crystal & functional & remark & formation energy (against CH4(g), SiH4(g), H2O(g) and H2(g)) [eV] \\
\hline
Si(CH3)(OC(CH3)(CHC(CH3)(O))) on Ru(0001) & optB88-vdW//rev-vdW-DF2 & the same calculation in rev-vdW-DF2 missed its lab check & 2.04 \\